Simulation summary

With rev-vdW-DF2, we obtain for monoclinic PbGe3Se6 [Pm] a density of 6.263 g/cm³, a mean distance to the nearest neighbour of 2.631 Å, a lattice constant a of 6.657 Å, a lattice constant b of 3.814 Å, a lattice constant c of 9.567 Å and a β of the conventional cell of 101.1 °.

Calculations on the (110) face of orthorhombic Pd5Sn [Cmme] (d_slab = 6.8 Å) with r²SCAN+SOC yield a density of states within about 0.2 eV of the Fermi level of 0.846 states/eV per atom.

Calculations on Fr2SnI4 [I4/mmm] with r²SCAN yield a hole mass (harmonic mean over directions) of 0.144 m_e.

Calculations on orthorhombic MnW3Fe2B4 [Amm2] with SevenNet-l3i5 (machine-learned potential) yield a volume of 10.2 Å³/atom.

With PBEsol, we obtain for orthorhombic LaCeInGe2 [Cmmm] a density of 7.369 g/cm³, a mean distance to the nearest neighbour of 2.827 Å, a lattice constant a of 10.44 Å, a lattice constant b of 10.66 Å, a lattice constant c of 4.364 Å and a mean distance from La to its 15 nearest neighbours of 3.477 Å.

Calculations on a neutral Ge-on-Mo antisite (next to 10 Si) in W2Mo2GeSi7 [P4mm] (48-atom cell, from the pure elements) with PBEsol yield a defect formation energy of 5.69 eV.

Calculations on the (10-10) face of rhombohedral Mg3VRh4 [R-3m] (d_slab = 3.7 Å) with HSE06 yield a density of states within about 0.2 eV of the Fermi level of 0.425 states/eV per atom.

With HSE06, we obtain for orthorhombic uranous-uranic oxide [Cmmm] a largest spin moment on one atom of 0.837 μB.

With HSE12+SOC, we obtain for orthorhombic CdSnPSb [I2_12_12_1] a theoretical widest gap near the Fermi level of 0.457 eV and a theoretical gap between filled and empty levels of 0.457 eV.

Calculations on a neutral vacancy on the selenium sublattice (VSe) in trigonal Nb2Pt3S8Se2 [P-3m1] (cell size N_atoms = 45) with rVV10 yield a mean outward shift of the defect site's first shell of neighbours of -0.073 Å and a largest shift of a host atom of 0.290 Å.

With PBEsol, we obtain for tetragonal BaAg2In2 [P4/nmm] an energy of formation of -0.31 eV/atom.

Calculations on a nickel dopant on a copper site (NiCu) (site 3 of 5) in trigonal Ru2Co5Cu5 [P3m1] (x_Ni = 20%) with PBEsol yield a lattice constant a of 2.536 Å, a lattice constant c of 24.39 Å, a mean distance from the doped site to its 12 nearest neighbours of 2.512 Å and a change in volume per atom of -0.690 %.

Calculations on orthorhombic InGa3PAs3 [Amm2] with HISS yield a theoretical widest gap near the Fermi level of 1.335 eV and a theoretical gap between filled and empty levels of 1.335 eV.

Calculations on Zn substituting for Ga in Au9Ga2Bi [P6/mmm] (1 in 6) with r²SCAN+D3(BJ)-ATM yield a density of states within about 0.4 eV of the Fermi level of 0.278 states/eV per atom.

With BEEF-vdW, we obtain for Co substituting for Te (site 2 of 5) in Ga7Te10 [R32] (1 in 20) a net spin moment of the cell of 0.997 μB and a largest spin moment on one atom of 0.988 μB.

Calculations on the (10-10) surface of Ca6PdBi2 [P-62m] (7.2 Å film) with optB88-vdW yield a density of states within about 0.2 eV of the Fermi level of 0.550 states/eV per atom.

With WC, we obtain for a gallium dopant on a zinc site (GaZn) in rhombohedral Mg5Zn [R32] (1-in-8 replacement) (remark: doubtful: it includes the strain energy of another functional's geometry) a substitution energy of -0.34 eV.

With HSE06, we obtain for the (110) face of tetragonal YMnAu4 [P4/mmm] (d_slab = 10.0 Å) a work function of 3.99 eV.

With PBEsol+DMFT, we obtain for a fluorine dopant on a boron site (FB) in orthorhombic nickel monoboride [Cmcm] (1-in-12 replacement) a largest lasting moment of a d shell in the paramagnet of 0.062 μB and a largest instantaneous moment of a d shell of 1.069 μB.

With r²SCAN+rVV10, we obtain for the (100) face of tetragonal FePtCu2 [I-4m2] (d_slab = 3.7 Å) (remark: doubtful: it includes the strain energy of another functional's geometry) a surface energy of 2.22 J/m2.

With B1WC, we obtain for Ag substituting for Si (site 1 of 2) in SiO2 [Ibam] (1 in 18) a theoretical widest gap near the Fermi level of 4.498 eV, a theoretical gap between filled and empty levels of 1.397 eV, a net spin moment of the cell of 1 μB and a largest spin moment on one atom of 0.180 μB. In the lab, undoped SiO2 (amorphous, fused silica) shows a band gap of 9.0 eV (298 K).

With HSE06, we obtain for the (010) surface of KCN6O2 [P-1] (12.1 Å film) an electron affinity of 2.86 eV.

Calculations on orthorhombic Y3Cu2 [Cmmm] with optB88-vdW yield a density of states within about 0.2 eV of the Fermi level of 1.040 states/eV per atom.

Calculations on a neutral vacancy on the mercury sublattice (VHg) (site 3 of 3) in tetragonal CdHg6ZnSe8 [P-42m] (cell size N_atoms = 32) with r²SCAN yield a mean outward shift of the defect site's first shell of neighbours of -0.238 Å and a largest shift of a host atom of 0.241 Å.